| Formula | Case | Method | Remark | Total electron ionization cross section at 70 eV [Å²] | Total electron ionization cross section at 100 eV [Å²] | Total electron ionization cross section at 200 eV [Å²] | Total electron ionization cross section at 500 eV [Å²] | Total electron ionization cross section at 1000 eV [Å²] |
|---|---|---|---|---|---|---|---|---|
| gaseous SeS2 | name: selenium disulfide | binary-encounter-Bethe (BEB) theory on G0W0 levels//ωB97X-D3(BJ) | not checked against measurements; spin-contaminated | 11.9 | 11.0 | 8.09 | 4.46 | 2.63 |
| gaseous GaMe2(SiCl3) | name: dimethyl(trichlorosilyl)gallium | binary-encounter-Bethe (BEB) theory on G0W0 levels//ωB97X-D3(BJ) | not checked against measurements | 22.8 | 21.9 | 17.1 | 10.0 | 6.10 |
| gaseous TeF | name: tellurium monofluoride | binary-encounter-Bethe (BEB) theory on G0W0 levels//ωB97X-D3(BJ) | not checked against measurements | 6.13 | 5.86 | 4.60 | 2.70 | 1.64 |
| gaseous AlF | name: aluminium monofluoride | binary-encounter-Bethe (BEB) theory on G0W0 levels//ωB97X-D3(BJ) | not checked against measurements | 4.30 | 4.14 | 3.31 | 1.98 | 1.22 |
| gaseous SnBr2 | name: tin dibromide | binary-encounter-Bethe (BEB) theory on G0W0 levels//ωB97X-D3(BJ) | not checked against measurements | 13.1 | 12.0 | 8.67 | 4.74 | 2.79 |
| gaseous PCl | name: phosphorus monochloride | binary-encounter-Bethe (BEB) theory on G0W0 levels//ωB97X-D3(BJ) | not checked against measurements | 7.18 | 6.70 | 4.99 | 2.78 | 1.65 |
| gaseous MoCl(OH) | name: chloro(hydroxo)molybdenum | binary-encounter-Bethe (BEB) theory on G0W0 levels//ωB97X-D3(BJ) | not checked against measurements | 11.5 | 11.1 | 8.87 | 5.24 | 3.18 |
| gaseous PtHMe(cod) | name: (1,5-cyclooctadiene)hydrido(methyl)platinum | binary-encounter-Bethe (BEB) theory on G0W0 levels//ωB97X-D3(BJ) | not checked against measurements | 33.4 | 32.2 | 25.3 | 14.7 | 8.91 |